Computed values

CoNiGeSi3 (R3m) by HSE12+SOC => computed band gap 0.0 eV
Hf3S4Te2 (P-3m1) by HSE06+D3(BJ) => density of states within about 0.2 eV of the Fermi level 0.114 states/eV per atom
HoBi2O4Cl (P4/mmm) by SCAN+rVV10 => net moment 0.5 μB per atom
AuCuGaAl (F-43m) by PBEsol => density of states within about 0.2 eV of the Fermi level 0.435 states/eV per atom, mean Fermi velocity 8.704 10⁵ m/s
HfZrMo2S4Se4 (C2/m) by PBEsol+DMFT => computed band gap 0.0 eV
Fe4Pt3Ni2 (C2/m), fixed Fe4Pt3Pd2 cell by r2SCAN => net moment 1.7 μB per atom
H5NCl2 (Imm2), +3.6% shear strain between [010] and [001] by HSE06+D3 => mean electron mass 0.46 electron masses
B2 PdAl (Pm-3m) by PET-OMAD-S (machine-learned potential) => volume 14 Å³ per atom
RbBaAs (P-62m) by HSE06 => mean electron mass 0.19 electron masses
Cd4HgZnTe6 (P3m1) by PBEsol => elastic constant C33 77.63 GPa, elastic constant C44 12.52 GPa, Poisson's ratio (Hill average) 0.344, longitudinal speed of sound in a polycrystal 3.178 km/s, transverse speed of sound in a polycrystal 1.551 km/s, elastic Debye temperature 161.8 K
TiO (P-62m), +1.5% biaxial strain in the (0001) plane by PBEsol+DMFT => computed band gap 0.0 eV
PtPdGeSi (Pm) by r2SCAN => volume 16 Å³ per atom